Crystal	Method	Remark	Result
crystalline Zr3AlC4 gate on HfSiO4, with 7 interfacial O atoms per nm²	r2SCAN	a learned potential made the glass; this method failed its lab check	effective work function 3.938 eV
tetragonal ZrSiSe (001) on a monoclinic ZnWO4 (110) substrate	r²SCAN+rVV10	this method failed a lab check: work of separation	work of separation 0.28 J/m²
tetragonal MoSi2 (001) on a tetragonal InGaSb2 (001) [zincblende (100)] substrate	r²SCAN+rVV10	-	shortest distance across 2.58 Å; interface dipole 0.18 eV
rhombohedral Sb (0001) on an orthorhombic MgTe2O5 (010) substrate	r²SCAN+rVV10	this method failed a lab check: work of separation	work of separation 0.28 J/m²